| compound | case | theory | remark | result |
|---|---|---|---|---|
| the reaction Mo((CH3)3CN)2(N(CH3)2)2* → Mo((CH3)3CN)2(N(CH3)2)* + N(CH3)2* on Mo(321) precovered with 7.8 O per nm² | 1.67 nm² cell | r2SCAN+rVV10//rev-vdW-DF2 | the same calculation in rev-vdW-DF2 missed its lab check on clean surfaces' barriers; the layer rearranges into a higher form than its reference, and a lower one may exist; it may split as it lands | forward barrier Ea,fwd, referenced to the adsorbed reactant 0.59 eV |
| dissociation of adsorbed CHCHCHCCH into adsorbed CHCHCH and CHC on the Al-terminated NiAl(100) surface | - | optB88-vdW//rev-vdW-DF2 | the same calculation in rev-vdW-DF2 missed its lab check | forward barrier Ea,fwd, referenced to the adsorbed reactant 1.45 eV |
| surface reaction Ru(acac)3(ads) → Ru(acac)2(ads) + acac(ads) on Ru(0001) at an initial O coverage of 5.0 nm⁻² | 1.59 nm² cell, acac: acetylacetonate | r2SCAN+rVV10//rev-vdW-DF2 | the same calculation in rev-vdW-DF2 missed its lab check on clean surfaces' barriers; the barrier may be far too high, as the path may not begin at the reactant's lowest pose; DFT didn't follow the whole path | forward barrier Ea,fwd, referenced to the adsorbed reactant 1.42 eV |
| surface reaction Al(N(CH3)2)F(ads) → AlF(ads) + N(CH3)2(ads) on aluminum-terminated Ni2Al3(10-11) | - | optB88-vdW//rev-vdW-DF2 | the same calculation in rev-vdW-DF2 missed its lab check | forward barrier Ea,fwd, referenced to the adsorbed reactant 0.77 eV |
| the reaction SiFI2* → SiFI* + I* on Ni/Si-terminated NiSi(010) (axes b < a < c) | - | rev-vdW-DF2 | this method missed its lab check | forward barrier Ea,fwd, referenced to the adsorbed reactant 0.09 eV |
| loss of one H atom from adsorbed HCHO to the Rh(100) surface, leaving HCO* and H* | - | r2SCAN+rVV10//rev-vdW-DF2 | the same calculation in rev-vdW-DF2 missed its lab check | forward barrier Ea,fwd, referenced to the adsorbed reactant 0.08 eV; TS energy vs. gas-phase reactant -1.77 eV |
| PH* + * → H* + P* on Co/Si-terminated CoSi2(110), with * a surface site | - | optB88-vdW//rev-vdW-DF2 | the same calculation in rev-vdW-DF2 missed its lab check | forward barrier Ea,fwd, referenced to the adsorbed reactant 0.25 eV |
| loss of one H atom from adsorbed CH3CH2CH2 to the Ir(100) surface, leaving CH3CH2CH* and H* | - | r2SCAN+rVV10//rev-vdW-DF2 | the same calculation in rev-vdW-DF2 missed its lab check | forward barrier Ea,fwd, referenced to the adsorbed reactant 0.04 eV |
| elementary reaction cyclo[CH(SiH)CHCHCHCH]_ads → cyclo[CH(Si)CHCHCHCH]_ads + H_ads over Mo/Si-terminated tetragonal-phase MoSi2(110) | - | optB88-vdW//rev-vdW-DF2 | the same calculation in rev-vdW-DF2 missed its lab check | forward barrier Ea,fwd, referenced to the adsorbed reactant 0.57 eV |
| Al(CH3)2Cl* → Al(CH3)2* + Cl* on Al-terminated RuAl(100) with 2.5 EtCp nm⁻² preadsorbed | 1.61 nm² cell | RPBE//rev-vdW-DF2 | the saddle has no imaginary mode on a rigid slab; the layer rearranges into a higher form than its reference, and a lower one may exist; the search may have missed a lower arrangement of the layer; the reactant is unbound in this method, so this means little; the top lies below the separated reactants or products | forward barrier Ea,fwd, referenced to the adsorbed reactant -0.14 eV |